DFT results

According to transition-state theory on rev-vdW-DF2//r2SCAN+rVV10, the reaction TiCl4 → TiCl3* + Cl* at a full inhibitor layer of bis(dimethylamino)dimethylsilane (bound by SiMe2(NMe2)2 → SiC6H17N2* + ½ H2; 1.9 per nm²) on clean (0001) surface of ruthenium (1.57 nm² surface unit cell, gas-phase pressure of 10 Pa) (remark: not checked against measurements; from a constrained structure, not a true saddle; the adsorbed precursor is ionized, so this holds only at about one per cell; the inhibitors move aside, over an unknown barrier; the rate leaves out the wait in a deeper state, so may be far too fast; the top may be a constrained point on the way into the layer; with estimated vibrations) has a log10 of the rate constant of the reaction from the adsorbed state in s⁻¹ (250 °C) of 9.0.